formula & theory & remark & harmonic Gibbs free energy of adsorption at 10 Pa and 200 °C [eV] & harmonic Gibbs free energy of adsorption at 10 Pa and 300 °C [eV] & harmonic Gibbs free energy of adsorption at 10 Pa and 400 °C [eV] \\
\hline
AlHCl2 adsorbate on Rh(111) & RPBE//rev-vdW-DF2 & the same calculation in rev-vdW-DF2 missed its lab check on binding energies & -0.68 & -0.44 & -0.19 \\
MoCl4 adsorbate on Mo(321) & rev-vdW-DF2 & this method missed its lab check on binding energies; some starts fell apart, so it may be short-lived & -4.56 & -4.28 & -4.00 \\
CO on the Sc/Si-terminated ScSi(010) surface (c < a < b setting) & RPBE//rev-vdW-DF2 & the same calculation in rev-vdW-DF2 missed its lab check on binding energies; the program warned about an electronic state & 0.02 & 0.26 & 0.50 \\
SiH3Cl adsorbed on CsCl-type RuSi(110) with Ru/Si termination & r2SCAN+rVV10//rev-vdW-DF2 & the same calculation in rev-vdW-DF2 missed its lab check on binding energies; some starts fell apart, so it may be short-lived & -0.69 & -0.45 & -0.20 \\